Simulation summary

formula & case & theory & shortest Zn-Ni distance from the solute [Å] & shortest Zn-Al distance from the solute [Å] & Bader charge of the Zn solute [e] & Voronoi volume of the Zn solute [Å³] \\
\hline
substitutional Zn at the Ni site of the Σ5 (310)[001] symmetric tilt grain boundary in CsCl-type NiAl & optimal segregation site, A = 0.78 nm² per solute atom & r²SCAN & 2.31 & 2.56 & -0.49 & 13.8 \\